First-principles data

When intermetallic La2CuAu (Amm2) (on the lattice of La2PtAu) is calculated with r2SCAN, the electron mean free path at 300 K is 5.230 nm. When the indium copper antimonide InCuSb (F-43m) is calculated with r2SCAN, the electron mean free path at 300 K is 8.691 nm.